{"compound": "Hf2Pt2Cu2InAl", "space_group": "P-4m2", "method": "r²SCAN", "DOS(E_F) [per eV per atom]": 0.36}